Simulation summary

Crystal  Space group  Method  Remark  Mixing enthalpy with respect to C2/m Mg3CoF8 and C2/m Zn3CoF8 [meV per atom]
triclinic Co1 F8 Mg2 Zn1  P-1, triclinic  DFT-LDA  doubtful: it includes the strain energy of another functional's geometry  0.408